crystal & space group & theory & result \\
\hline
Ba₂Pt₅Au₅ & Pmmm & r²SCAN & stiffness matrix element C11 245 GPa; stiffness matrix element C12 101 GPa; stiffness matrix element C13 91.9 GPa; stiffness matrix element C22 194 GPa; stiffness matrix element C23 86.0 GPa; stiffness matrix element C33 185 GPa \\
Ti₄NbN₅ & C2/m & r²SCAN & stiffness matrix element C46 -34.6 GPa \\
Ti5S4 & I4/m & r²SCAN & stiffness matrix element C16 3.9 GPa \\
Ti₃Ir₂Au & P4/mmm & r²SCAN & stiffness matrix element C11 328 GPa; stiffness matrix element C12 100 GPa; stiffness matrix element C13 163 GPa; stiffness matrix element C33 263 GPa; stiffness matrix element C44 92.1 GPa; stiffness matrix element C66 62.8 GPa \\